Task: estimate the r²SCAN+rVV10 result for CsBaAsSe₄ (Pnma, orthorhombic).
Answer: calculated bandgap 1.25 eV